Calculations on a neutral N vacancy (site 4 of 8) in In6GaAlN8 (Cm) (32-atom cell) with vdW-DF2 (remark: doubtful) yield a net spin magnetisation per cell of 0.094 μ_B and a maximum atom-resolved spin moment of 0.011 μ_B.
Calculations on Sn substituting for Li in Li2O (Fm-3m) (6.25% Sn) with SCAN+rVV10 yield a net spin magnetisation per cell of 1 μ_B and a maximum atom-resolved spin moment of 0.328 μ_B.
With r²SCAN, we obtain for a F-on-O substitution in tetragonal Ba2NaO6I (I4/mmm, No. 139) (1 in 18) a net spin magnetisation per cell of 1.001 μ_B and a maximum atom-resolved spin moment of 0.192 μ_B.
Calculations on a neutral Se vacancy (site 6 of 8) in Hf4ZrS2Se8 (P3m1) (45-atom cell) with rVV10 (remark: doubtful) yield a net spin magnetisation per cell of 0.189 μ_B and a maximum atom-resolved spin moment of 0.018 μ_B.
Calculations on a Br-on-O substitution (site 1 of 4) in tetragonal Ti3Sr4O10 (I4/mmm, No. 139) (10% Br) with GGA-PBEsol yield a net spin magnetisation per cell of 1 μ_B and a maximum atom-resolved spin moment of 0.573 μ_B.
With rVV10, we obtain for a neutral N self-interstitial in triclinic VNCl4 (P-1, No. 2) (36-atom cell) a net spin magnetisation per cell of 3 μ_B and a maximum atom-resolved spin moment of 1.530 μ_B.
Calculations on a Ru-on-vanadium substitution in tetragonal lanthanum vanadate (I41/amd, No. 141) (1 in 6) with GGA-PBEsol yield a net spin magnetisation per cell of 1 μ_B and a maximum atom-resolved spin moment of 0.595 μ_B.
Calculations on a Bi-on-Te substitution (site 3 of 7) in monoclinic Zn7HgSeTe7 (Pm, No. 6) (1 in 14) with DFT-LDA (remark: doubtful) yield a net spin magnetisation per cell of 0.321 μ_B and a maximum atom-resolved spin moment of 0.103 μ_B.
With GGA-PBEsol, we obtain for a neutral Ga vacancy (site 4 of 4) in monoclinic AlGa2P3 (Cm, No. 8) (36-atom cell) (remark: doubtful: the moment doesn't fit the electron count, so bands are partly filled on this k-mesh) a net spin magnetisation per cell of 1.307 μ_B and a maximum atom-resolved spin moment of 0.198 μ_B.
Calculations on a Rb-on-Sr substitution in monoclinic strontium dialuminate (C2/c, No. 15) (1 in 4) with N12 yield a net spin magnetisation per cell of 1 μ_B and a maximum atom-resolved spin moment of 0.462 μ_B.
With r²SCAN, we obtain for a Pb-on-Na substitution (site 3 of 3) in rhombohedral InNa3Cl6 (R3, No. 146) (1 in 9) a net spin magnetisation per cell of 1 μ_B and a maximum atom-resolved spin moment of 0.415 μ_B.
With AM05, we obtain for N substituting for O (6-fold site) in Rb2LaNb2O7Cl (P4/mmm) (14.3% N) a net spin magnetisation per cell of 1 μ_B.